Q: What does DFT-HSE06 give for K3GaO3 (C2/m)?
A: The computed band gap Eg is 4.26 eV.